- Mg2PbSiP4 [I-4]: DFT (PBEsol) elastic constant C13 52.69 GPa, elastic constant C33 76.50 GPa, elastic constant C44 37.93 GPa, Poisson's ratio (Hill average) 0.315, longitudinal speed of sound in a polycrystal 5.207 km/s, transverse speed of sound in a polycrystal 2.706 km/s
- ordered K0.5Cs0.5LiS [No. 99]: DFT (PBEsol) elastic constant C13 14.69 GPa, elastic constant C33 25.03 GPa, elastic constant C44 9.59 GPa, Poisson's ratio (Hill average) 0.245, longitudinal speed of sound in a polycrystal 3.705 km/s, transverse speed of sound in a polycrystal 2.154 km/s
- NbPt [P4/mmm]: DFT (PBEsol) elastic constant C13 185.6 GPa, elastic constant C33 434.9 GPa, elastic constant C44 168.5 GPa, Poisson's ratio (Hill average) 0.286, longitudinal speed of sound in a polycrystal 5.316 km/s, transverse speed of sound in a polycrystal 2.908 km/s
- CsRb2Au3Sb2 [No. 166]: DFT (PBEsol) elastic constant C13 14.74 GPa, elastic constant C33 40.86 GPa, elastic constant C44 11.27 GPa, Poisson's ratio (Hill average) 0.295, longitudinal speed of sound in a polycrystal 2.120 km/s, transverse speed of sound in a polycrystal 1.143 km/s
- RbMg4P2Sb [No. 123]: DFT (PBEsol) elastic constant C13 9.04 GPa, elastic constant C33 39.36 GPa, elastic constant C44 1.19 GPa
- Zn3S2Te [No. 160]: DFT (PBEsol) elastic constant C13 38.77 GPa, elastic constant C33 127.3 GPa, elastic constant C44 23.53 GPa, Poisson's ratio (Hill average) 0.305, longitudinal speed of sound in a polycrystal 4.614 km/s, transverse speed of sound in a polycrystal 2.443 km/s
- CaMoS4 [No. 88]: DFT (PBEsol) elastic constant C13 33.17 GPa, elastic constant C33 50.53 GPa, elastic constant C44 11.59 GPa, Poisson's ratio (Hill average) 0.366, longitudinal speed of sound in a polycrystal 4.332 km/s, transverse speed of sound in a polycrystal 1.989 km/s
- NaAlNH [No. 186]: DFT (PBEsol) elastic constant C13 28.26 GPa, elastic constant C33 108.2 GPa, elastic constant C44 40.69 GPa, Poisson's ratio (Hill average) 0.220, longitudinal speed of sound in a polycrystal 8.155 km/s, transverse speed of sound in a polycrystal 4.884 km/s
- bct tin [No. 139]: DFT (PBEsol) elastic constant C13 52.86 GPa, elastic constant C33 73.81 GPa, elastic constant C44 15.07 GPa, Poisson's ratio (Hill average) 0.394 [measured: Sn (tetragonal, I41/amd): Poisson's ratio = 0.33 (298 K)]
- In5AlP6 [R3]: DFT (PBEsol) elastic constant C13 38.23 GPa, elastic constant C33 136.9 GPa, elastic constant C44 27.71 GPa, Poisson's ratio (Hill average) 0.293, Vickers hardness (empirical estimate) 5.058 GPa, longitudinal speed of sound in a polycrystal 5.064 km/s
- CaPbTe2 [No. 166]: DFT (PBEsol) elastic constant C13 33.05 GPa, elastic constant C33 64.39 GPa, elastic constant C44 37.02 GPa, Poisson's ratio (Hill average) 0.263, longitudinal speed of sound in a polycrystal 3.403 km/s, transverse speed of sound in a polycrystal 1.931 km/s
- Lu2SbTe [No. 123]: DFT (PBEsol) elastic constant C13 14.73 GPa, elastic constant C33 189.0 GPa, elastic constant C44 22.34 GPa, Poisson's ratio (Hill average) 0.267, longitudinal speed of sound in a polycrystal 3.651 km/s, transverse speed of sound in a polycrystal 2.058 km/s
- EuLaZn3In [P3m1]: DFT (PBEsol) elastic constant C13 32.01 GPa, elastic constant C33 32.08 GPa, elastic constant C44 22.89 GPa, largest spin moment on one atom 6.801 μB, Poisson's ratio (Hill average) 0.257, longitudinal speed of sound in a polycrystal 3.168 km/s
- LaTaN2Se [No. 99]: DFT (PBEsol) elastic constant C13 75.88 GPa, elastic constant C33 129.2 GPa, elastic constant C44 23.78 GPa, Poisson's ratio (Hill average) 0.325, longitudinal speed of sound in a polycrystal 4.758 km/s, transverse speed of sound in a polycrystal 2.423 km/s
- TaRu2Ag [No. 119]: DFT (PBEsol) elastic constant C13 191.0 GPa, elastic constant C33 374.9 GPa, elastic constant C44 138.3 GPa, Drude plasma energy (mean over directions) 3.870 eV, Drude plasma energy (in the basal plane) 4.051 eV, Drude plasma energy (along c) 3.479 eV
- Be3Zn5S8 [P3m1]: DFT (PBEsol) elastic constant C13 48.41 GPa, elastic constant C33 174.5 GPa, elastic constant C44 35.60 GPa, Poisson's ratio (Hill average) 0.291, longitudinal speed of sound in a polycrystal 6.155 km/s, transverse speed of sound in a polycrystal 3.342 km/s
- ordered Sc0.2Ga0.8N [No. 119]: DFT (PBEsol) elastic constant C13 141.4 GPa, elastic constant C33 248.7 GPa, elastic constant C44 84.27 GPa, Poisson's ratio (Hill average) 0.315, longitudinal speed of sound in a polycrystal 7.096 km/s, transverse speed of sound in a polycrystal 3.688 km/s
- LiAgAl2Te4 [No. 82]: DFT (PBEsol) elastic constant C13 32.80 GPa, elastic constant C33 50.41 GPa, elastic constant C44 20.31 GPa, Poisson's ratio (Hill average) 0.329, longitudinal speed of sound in a polycrystal 3.499 km/s, transverse speed of sound in a polycrystal 1.768 km/s
- BaPdHgIn [No. 160]: HSEsol elastic constant C13 28.31 GPa, elastic constant C33 53.56 GPa, elastic constant C44 11.92 GPa, Poisson's ratio (Hill average) 0.368, longitudinal speed of sound in a polycrystal 2.841 km/s, transverse speed of sound in a polycrystal 1.297 km/s
- Ti2Pt [No. 139]: hybrid DFT (HSE06) elastic constant C13 147.3 GPa, elastic constant C33 215.4 GPa, elastic constant C44 106.7 GPa, Poisson's ratio (Hill average) 0.310, longitudinal speed of sound in a polycrystal 5.282 km/s, transverse speed of sound in a polycrystal 2.769 km/s
- LiCuIn2Te4 [No. 121]: DFT (PBEsol) elastic constant C13 30.94 GPa, elastic constant C33 48.78 GPa, elastic constant C44 21.16 GPa, Poisson's ratio (Hill average) 0.320, longitudinal speed of sound in a polycrystal 3.252 km/s, transverse speed of sound in a polycrystal 1.673 km/s
- La2GaTe [No. 166]: DFT (PBEsol) elastic constant C13 48.01 GPa, elastic constant C33 82.47 GPa, elastic constant C44 45.90 GPa, Drude plasma energy (mean over directions) 2.705 eV, Drude plasma energy (in the basal plane) 3.071 eV, Drude plasma energy (along c) 1.757 eV
- TiPd2Cu [No. 139]: DFT (PBEsol) elastic constant C13 155.6 GPa, elastic constant C33 269.9 GPa, elastic constant C44 102.7 GPa, Drude plasma energy (mean over directions) 4.227 eV, Drude plasma energy (in the basal plane) 3.759 eV, resistivity times mean free path, ρλ (mean over directions) 13.08 10⁻¹⁶ Ω m²
- BiGaO2S [No. 99]: DFT (LDA) elastic constant C13 67.03 GPa, elastic constant C33 141.8 GPa, elastic constant C44 29.90 GPa, Poisson's ratio (Hill average) 0.322, longitudinal speed of sound in a polycrystal 4.902 km/s, transverse speed of sound in a polycrystal 2.513 km/s
- RbBeAs [No. 187]: hybrid DFT (HSE06) elastic constant C13 6.56 GPa, elastic constant C33 73.39 GPa, elastic constant C44 17.74 GPa, Poisson's ratio (Hill average) 0.200, longitudinal speed of sound in a polycrystal 4.587 km/s, transverse speed of sound in a polycrystal 2.809 km/s
- Al6AsSb5 [P3m1]: DFT (PBEsol) elastic constant C13 30.40 GPa, elastic constant C33 108.5 GPa, elastic constant C44 26.67 GPa, Poisson's ratio (Hill average) 0.272, Vickers hardness (empirical estimate) 4.545 GPa, longitudinal speed of sound in a polycrystal 4.801 km/s
- ordered Cd0.8Zn0.2Se0.2Te0.8 [No. 160]: DFT (PBEsol) elastic constant C13 30.21 GPa, elastic constant C33 75.55 GPa, elastic constant C44 13.50 GPa, Poisson's ratio (Hill average) 0.343, longitudinal speed of sound in a polycrystal 3.351 km/s, transverse speed of sound in a polycrystal 1.640 km/s
- NiCuAl2 [No. 187]: hybrid DFT (HSE06) elastic constant C13 86.25 GPa, elastic constant C33 267.2 GPa, elastic constant C44 79.57 GPa, Poisson's ratio (Hill average) 0.280, longitudinal speed of sound in a polycrystal 6.174 km/s, transverse speed of sound in a polycrystal 3.410 km/s
- CsScO2 [No. 194]: DFT (PBEsol) elastic constant C13 36.60 GPa, elastic constant C33 203.7 GPa, elastic constant C44 29.77 GPa, Poisson's ratio (Hill average) 0.277, longitudinal speed of sound in a polycrystal 5.618 km/s, transverse speed of sound in a polycrystal 3.122 km/s
- K2AuH5 [No. 107]: PBEsol+D3 elastic constant C13 11.64 GPa, elastic constant C33 26.31 GPa, elastic constant C44 8.89 GPa, Poisson's ratio (Hill average) 0.288, longitudinal speed of sound in a polycrystal 2.745 km/s, transverse speed of sound in a polycrystal 1.498 km/s
- Pt2CuAl [No. 139]: DFT (PBEsol) elastic constant C13 189.5 GPa, elastic constant C33 267.7 GPa, elastic constant C44 103.0 GPa, Drude plasma energy (mean over directions) 6.805 eV, Drude plasma energy (in the basal plane) 5.897 eV, Drude plasma energy (along c) 8.330 eV
- Nb2CSb [R-3m]: DFT (PBEsol) elastic constant C13 144.0 GPa, elastic constant C33 260.0 GPa, elastic constant C44 38.48 GPa, Drude plasma energy (mean over directions) 5.175 eV, Drude plasma energy (in the basal plane) 5.269 eV, Drude plasma energy (along c) 4.982 eV